Simulation summary

HSE06 on r2SCAN geometries gives Au on B's site at the B core of the 90° Shockley partial in BAs in F-43m (Burgers vector 1/6⟨112⟩, line along ⟨110⟩, glide plane (111), core structure: glide set, with the double-period reconstruction, one defect per 13.5 Å of line) (remark: the same calculation in r2SCAN missed its lab check in Si) a binding energy to the dislocation (positive if they attract, Fermi level at mid-gap, charge 0 at the core and -1 in the bulk) of 2.10 eV, a binding energy to the dislocation (positive if they attract, charge +1) of 2.70 eV and a binding energy to the dislocation (positive if they attract, charge 0) of 2.32 eV.
r2SCAN+rVV10 gives a single Ti adatom at a B step (with a triangular microfacet) of Au(111) (remark: a lower site may have been missed; the adatom is metastable, as it's lower once it enters or rearranges the surface) a distance to the nearest Au atom (at the step's foot) of 2.59 Å, a Bader charge (at the step's foot) of 1.42 e and a magnitude of its Hirshfeld spin moment (at the step's foot) of 1.40 μB.
r2SCAN+rVV10 gives S-adsorbed Ir(100) (θ = 10.2 S/nm², initially adsorbate-free surface) (simulation cell with a 1.18 nm² cross-section parallel to the surface) a number of broken back bonds in the cell of 0.
RPBE ΔSCF on r2SCAN+rVV10 geometries gives a Cl atom (in AlCl2; bonded to Al; one of 2 alike) of reacted AlMeCl2 (split into AlCl2 (on Co) and CH3 (on Si)) on clean CoSi₂(111) surface with Si–Co–Si trilayer termination (adsorbed at an areal density of 0.91/nm²) (remark: its lab check passed, but had no case like this; other products may be lower) a core-level Cl 2p3/2 binding energy (from the Fermi level, calibrated to one measured line) of 198.31 eV.
HSE06 predicts that an Al–N defect pair (Al_Si–N_O) in hafnon (hafnium silicate) (charge +3, spin 1/2, about C1 symmetry, nucleus: O with 1 Si at 1.63 Å and 2 Hf at 2.11 to 2.33 Å, 2.85 Å from the atom with the most spin) has a net p spin on the atom (in its PAW sphere) of 0.007 electrons.
HSE06 predicts that Mg on Hf's site next to Ti on Hf's site in HfZrO4 in Pc (an ordered alloy, in its lowest form at each charge) (remark: the pair may not be bound; its two charges lie on unlike sites or axes; not checked against measurements) has a transition level above valence band (-2/-3) of 4.14 eV, a pressure coefficient of the transition level's height above the valence band (-2/-3) of 22 meV/GPa and a pressure coefficient of the transition level's depth below the conduction band (-2/-3) of -11 meV/GPa.
r2SCAN + T-matrix and Boltzmann transport gives Se replacing O (Se_O) in bixbyite indium oxide in Ia-3 (q = +4, off-site relaxation to a geometry resembling Se_i + neighboring vacancy, w/o free-carrier scattering) (remark: this method missed its lab check on dopants that give free carriers; the defect's scattering is probably a little low; rough, as it's largely extrapolated to long waves) a lattice thermal conductivity at 300 K (1e21 defects/cm³) of 3.37 W/(m K).
HSE06 on r2SCAN geometries predicts that an O atom (bonded to 1 In and 3 Zn; 3.74 Å from the defect) at an O vacancy (charge 0; the missing O was bonded to 1 In, 1 Ga and 1 Zn; nearest metals Ga at 1.7 Å, Zn at 1.9 Å, In at 2.4 Å, Zn at 3.0 Å and Zn at 3.5 Å) in amorphous multicomponent oxide with In, Ga and Zn cations in a mole ratio of 4:2:3 (remark: such values missed their lab check; a learned potential made the glass; the sign means little, as η is near 1) has a quadrupole coupling C_Q of ¹⁷O of -2.04 MHz.
HSE06 on r2SCAN geometries gives a Ga atom (bonded to 5 O; to 6 O without the defect; 1.90 Å from the defect) at an O vacancy (charge 0; the missing O was bonded to 2 In and 1 Ga; nearest metals In at 1.7 Å, Ga at 1.9 Å, In at 2.4 Å, In at 3.4 Å and In at 3.4 Å) in In-Ga-O in the amorphous phase (In:Ga at. ratio 2:1) (remark: such values missed their lab check; a learned potential made the glass; it may ionize in a larger cell) a quadrupole coupling C_Q of ⁷¹Ga of -8.5 MHz.
r2SCAN+rVV10 predicts that Ru at the coincidence interface of Ir(111) with two sheets of graphene (one solute atom per 0.83 nm², matched at 13:16 surface cells, rotated by 13.9°, graphene strained by -0.5% and -0.5%) (remark: not checked against measurements; an idealized interface, with no sites tried inside the graphene) has a free-surface segregation energy from a substitutional site in bulk Ir (negative if bound) (solute on the graphene fracture surface) of 5.43 eV.
r2SCAN+rVV10 gives an O atom (in C5H7O2; bonded to C, and to Si of the surface; one of 2 alike) of reacted acetylacetone (enol) (split into C5H7O2 (on Si) and H (on Si)) on clean Si(111)-(2×2) adatom–rest-atom surface (adsorbed at an areal density of 0.65/nm²) (remark: the real surface's full reconstruction is left out; other products may be lower) a bond length O-C of 1.31 Å, a bond length O-Si (to the surface) of 1.74 Å and a height above the adsorbate-free surface's top heavy atom of 1.4 Å.
r2SCAN+rVV10 on r2SCAN geometries gives an extra Mo atom in amorphous Hf2Si2O5N2 (charge +3, Fermi level at mid-gap, mean over cells' lowest sites) (remark: not checked against measurements; a learned potential made the glass) a solution energy (against bulk Mo) of 2.14 eV and a solution energy (against a free Mo atom) of -3.85 eV.